Calculated properties

We ran DFT-LDA on the (001) facet of tetragonal CrAl2 (I4_1/amd) (slab thickness = 17.3 Å) and found that its magnetic moment per atom is 0.89 μ_B/atom.